Computed values

| Crystal | Symmetry | Functional | Remark | Result |
|---|---|---|---|---|
| pyrochlore Nd2Ce2O7 | - | HSE06 hybrid DFT | 4f levels left out | calculated least direct gap 3.85 eV |
| ZrSc3O | Pm-3m | DFT (PBEsol) | - | net moment 0.0 μB per atom |
| V2SiO5 | Fddd | r2SCAN+U | - | density 3.88 g/cm³; energy above competing phases -11 meV/atom |
| NbAl35N36 | P3m1 | r2SCAN meta-GGA | - | energy of formation -1.6 eV per atom |
| Ir2PmP2 | P4/nmm | RPBE | −0.35 eV and −0.27 eV on other faces | adsorption energy of H less that of N by RPBE -0.821 eV |
| CuMg24Zn7Te32 | P-42m | r2SCAN+rVV10 | - | net moment 0.0 μB per atom |
| NaCl-type BiNd(100) slab | - | r2SCAN+rVV10 | - | work function 4.0 eV |
| NiFe8 | I4/mmm | r2SCAN meta-GGA | - | elongation of the equilibrium shape 1; flatness of the equilibrium shape 1.02; mean surface energy of the equilibrium shape 2.548 J/m²; formation energy of a 5 nm particle 0.185 eV per atom; sphericity of the equilibrium shape 0.97 |